First-principles data

1. TiN (100), bare, tricarbonyl(2,3-dimethylbutadiene)ruthenium adsorbed on a full inhibitor layer of butylphosphonic acid (bound by BuPO3H2 → PC4H10O3* + ½ H2; 5.6 per nm²), at a gas pressure of 10 Pa, in a 1.78 nm² simulation cell: transition-state theory on rev-vdW-DF2//r2SCAN+rVV10 (remark: not checked against measurements; with estimated vibrations) log10(equilibrium coverage) of the molecularly adsorbed species at 250 °C, as a fraction of sites and with reactions neglected -11.6
2. otherwise hydrogen-terminated Si(001) 2x1 surface with non-rebonded SB-type steps, reaction Si3H8(g) → Si2H5* + SiH3* (dissociative adsorption) at two neighbouring atoms of a step's edge (bare Si and bare Si), surface cell area 4.73 nm²: transition-state theory on r2SCAN+rVV10 (remark: this method missed its lab check on barriers; a spin crossing wasn't calculated) log₁₀ of the rate of crossing the barrier from the gas, per free site, in s⁻¹, at p = 1 Torr and T = 400 °C -1.1, log₁₀ of the rate of crossing the barrier from the gas, per free site, in s⁻¹, at p = 1 Torr and T = 600 °C -0.7, log₁₀ of the rate of crossing the barrier from the gas, per free site, in s⁻¹, at p = 1 Torr and T = 800 °C -0.4, log₁₀ of the rate of crossing the barrier from the gas, per free site, in s⁻¹, at p = 1 Torr and T = 1000 °C -0.2, log10[k(400 °C)/s⁻¹], starting from the adsorbed state 7.6, log10[k(600 °C)/s⁻¹], starting from the adsorbed state 8.5
3. NbCl5 adsorbed on hydroxylated α-Al2O3(0001), with 15.3 bridging OH per nm², coverage 0.73 per nm², intact: r2SCAN+rVV10 (remark: a bond of the surface opens) shortest bond from adsorbate Nb to surface O 2.05 Å, shortest H···Cl hydrogen-bond distance (surface O-H donor) 2.13 Å, maximum adsorption-induced Nb–Cl bond length change 0.093 Å
4. splitting of chemisorbed AlCl4 into adsorbed AlCl3 and a chlorine adatom on Al-terminated Al3Ti(110): harmonic transition-state theory on RPBE//rev-vdW-DF2 lg(k_fwd/s⁻¹) at 200 °C 12.3, lg(k_fwd/s⁻¹) at 300 °C 12.3, lg(k_fwd/s⁻¹) at 400 °C 12.3, log10 of the reverse rate constant in s⁻¹ at 300 °C, per site at unit coverages 7.6
5. Ni2Si (dinickel silicide) in Pnma, unsupported nanowire of diameter 0.47 nm with its axis along [010], made, 6 atoms per unit cell, composition Ni4Si2: r2SCAN g(E_F), electronic density of states per atom at the Fermi level 0.504 states/(eV atom)
6. bare Ru(0001), reaction BuSH → C4H9S* + H* (by C-H scission; BuSH = butanethiol), 1.01 nm² cell: RPBE//r2SCAN+rVV10 (remark: r2SCAN+rVV10 missed its lab check on barriers) activation barrier from the adsorbed state 0.72 eV, apparent activation energy relative to the separated reactants 0.32 eV
7. gas-phase dissociation Rh(hfac)⁻ → Rh + hfac⁻, hfac: hexafluoroacetylacetonato: ωB97M-V//ωB97X-D3(BJ) (remark: not checked against measurements; spin-contaminated; a ground state's spin is unsure; an atom's spin-orbit lowering may be too small) fragmentation energy at 0 K 1.39 eV
8. gaseous Sb(OMe), name: methoxoantimony: PBE0-D3(BJ)//ωB97X-D3(BJ) (remark: the singlet is spin-contaminated, so the true gap is probably about twice this) electronic energy of the singlet state with respect to the triplet state 0.27 eV
9. Pca2_1 Hf0.5Zr0.5O2:(La,Si) with 6.25% La and 3.12% Si on the cation sublattice and 1.56% charge-compensating V_O on the O sublattice, 0 GPa, Zr15Hf14La2SiO63 quasirandom supercell, single configuration, single domain, 1-axis on the long axis, 3-axis on the polarization vector as defined from cubic fluorite: LDA (remark: not checked against measurements) elastic constant C44 78 GPa, elastic constant C55 73 GPa, elastic constant C66 107 GPa
10. bare Ir(111), surface Ir atom (bonded to H and 9 Ir; level with the adsorbate-free surface's top heavy atom; one of 2 alike) beside reacted SiH3Cl (split into ClSi (on Ir) and 3 × H (on Ir)), coverage 0.98 per nm²: r2SCAN+rVV10 (remark: other products may be lower) iridium–hydrogen bond length 1.92 Å, shortest Ir–Ir bond 2.64 Å, longest Ir–Ir bond 2.78 Å
11. bare amorphous HfO2, reaction [C6H7N]* + MoCl5 → [C6H7N]·MoCl5 at a full inhibitor layer of aniline (bound by aniline → C6H6N* + H*; 1.7 per nm²), 1.19 nm² cell, gas at 10 Pa: transition-state theory on optB88-vdW//r2SCAN+rVV10 (remark: not checked against measurements; one patch of a glass that a learned potential made; with estimated vibrations) Arrhenius activation energy E_a with the adsorbed state as initial state, T = 400 °C 1.66 eV, log10 of the forward rate constant from the adsorbed state (s⁻¹) at 400 °C 0.7, lg of the reactive collision probability at the surface at 400 °C -6.6
12. hexagonal SiC (4H, P6₃mc) containing 7.6×10²⁰ As atoms/cm³ in place of 1.56% of the Si atoms, neutral dopants periodically arranged on quasi-cubic sites (4 C neighbors, symmetry 3m), undoped lattice constants from r2SCAN, SOC omitted: LAK on r2SCAN geometries (remark: not checked against measurements; another form is close in energy, and other methods may prefer it) ΔE_VBM (doped minus undoped, host cores aligned) -0.023 eV, spectral weight retained by the valence band edge 99 %, As character of the VBM 0.2 %, CBM shift upon doping, with host-core alignment -0.067 eV, band-unfolding weight of the CBM state 89 %, As character of the CBM 3.5 %
13. InGaZnO4 (R3m) with H on 6.25% of the O sites (3.1×10²¹ cm⁻³), crystal with Ga and Zn in separate layers, periodic array of neutral dopants, site beside 1 Ga and 3 Zn, at the undoped r2SCAN lattice, no spin-orbit coupling: r2SCAN (remark: the same calculation in HSE06 missed its lab check) calculated band-gap change ΔE_g for jellium electron doping of the pure host to the same carrier concentration -0.003 eV, blue shift of the absorption edge of the undoped host at the same electron concentration in jellium 1.999 eV, optical mass of the pristine host at the same free-electron density with compensating jellium 0.656 m0, unscreened ω_p of the jellium-compensated pristine host at equal electron concentration 2.54 eV
14. amorphous InGaZnO4 of low density (4.75 g/cm³), O atom (neighbours Zn at 1.99 Å (which has 4 O), Zn at 2.12 Å (4 O), In at 2.13 Å (3 O), In at 2.19 Å (5 O); 2.62 Å from the defect) at an O vacancy (charge +1; the missing O was bonded to 3 In and 1 Ga; nearest metals In at 2.3 Å, Ga at 2.3 Å, In at 2.4 Å, In at 2.5 Å and In at 3.6 Å): HSE06 on r2SCAN geometries (remark: not checked against measurements; a learned potential made the glass; this form is never the stable one in HSE06) ¹⁷O isotropic hyperfine coupling constant -39.9 MHz, smallest-magnitude principal value of the ¹⁷O hyperfine tensor -29.8 MHz, principal ¹⁷O HFCC (middle in magnitude) -29.8 MHz, largest-magnitude principal component of the oxygen-17 hyperfine interaction -60.0 MHz
15. ZnO (zinc oxide), substitutional indium impurity at the zinc site (InZn): r2SCAN with HSE06 band edges + a hydrogenic model with r2SCAN's band mass (remark: the host's gap may be too narrow; this method missed its lab check) transition level ε(+/0) measured from the VBM 2.51 eV, donor ionization energy (+/0) 0.03 eV [expt.: ZnO (P63mc): defect level below the conduction band = 63 meV (for In, donor, dilute limit), defect level below the conduction band = 63 meV (for In, donor, Zn site)]
16. dissociation step cyclo[CH(O)CHCHCHCHCH]_ads → C6H6_ads + O_ads on the Mo(111) slab: rev-vdW-DF2 (remark: not checked against measurements) reaction energy with each species adsorbed separately -1.16 eV